Crystal & Space group & System & Functional & Result \\
\hline
lanthanum scandium germanide (La$_{2}$ScGe$_{2}$) & P4/mbm & - & r²SCAN & enthalpy of formation -0.89 eV/atom \\
hafnium platinum selenide (Hf$_{3}$PtSe$_{8}$) & C2/m & nanosheet, 1-layer-thick film & N12 & computed band gap 0.60 eV \\
intermetallic Nb$_{2}$Mn$_{3}$Pt & P6$_{3}$/mmc & $\mathrm{Ni_{Pt}}$, 1 of 6 replaced & HSE & density of states N(E) averaged over approximately E$_{F}$ ± 0.4 eV 0.572 states/eV per atom \\
zirconium tantalum aluminum carbide (ZrTa$_{3}$Al$_{2}$C$_{2}$) & P3m1 & (11$\bar{2}$0) surface, 6.2 Å thin film & HISS & computed band gap 0.00 eV \\